First-principles data

Task: estimate the r²SCAN result for BeFe2 in No. 140.
Answer: mass density 6.54 g/cc, signed distance to the hull of all other phases (positive above) 57 meV per atom, cohesive energy of the solid 4.44 eV atom⁻¹ and DOS at the Fermi level 0.50 per eV per atom

Q: What does r²SCAN give for AlMn4V2Si in No. 123?
A: The bulk modulus B_0 is 115 GPa.

Q: What does r²SCAN give for RuBaP in No. 129?
A: The total magnetic moment per atom is 0.00 Bohr magnetons per atom.

Q: What does rev-vdW-DF2 give for HoHBr2 in No. 194?
A: The atomic volume is 21.6 A^3/atom.

Q: What does PBEsol+DMFT at 600 K with a fixed double counting give for Mn9Be5Si13 in I4mm (double counting: fixed, kelvin: 600)?
A: The DMFT magnetic-ion character of the band-edge states (lesser of the two edge values, 0 if there is no gap or a broad band defines it) is 0.0 % and the mean persistent Mn moment (DMFT) is 0.2 μ_B.

Q: What does GGA-PBE give for RuFeCsAs2 in No. 129?
A: The atomic volume is 24.3 A^3/atom.

Task: estimate the r2SCAN+rVV10 result for α-PrB3O6 (remark: 4f levels left out).
Answer: calculated smallest direct gap 6.27 eV

Q: What does r²SCAN give for AlW2VB4 in No. 47 (no spin)?
A: The mass density is 10.30 g/cc, the cohesive energy of the solid is 6.60 eV atom⁻¹ and the DOS at the Fermi level is 0.25 per eV per atom.

Task: estimate the r²SCAN result for Co3FeY2 in No. 166.
Answer: mass density 7.23 g/cc, signed distance to the hull of all other phases (positive above) 61 meV per atom, cohesive energy of the solid 4.60 eV atom⁻¹ and DOS at the Fermi level 0.55 per eV per atom

Task: estimate the r²SCAN result for OsBrF5 in No. 85 (remark: the magnetic order is undecided).
Answer: largest atom-resolved magnetic moment 0.97 μ_B, saturation magnetization 0.18 T, modulus of the electron spin polarization P(E_F) 100 % and lowest energy among non-FM spin configurations, referenced to FM 0.0 meV per magnetic atom

Experimentally, ScO2H (orthorhombic) has a formation enthalpy of -1093.3 kJ/mol (298 K).
Q: What does r2SCAN+rVV10 give for α-ScO2H?
A: The enthalpy of formation is -2.87 eV atom⁻¹.

Task: estimate the a learned potential, which relaxed it where DFT didn't result for HgCu2C4N4 in No. 2.
Answer: MLIP-relaxed volume 16.95 A^3/atom, ΔE_f (MLIP-only relaxation) 0.472 eV atom⁻¹ and energy above the convex hull after relaxation with a machine-learned potential alone 488 meV per atom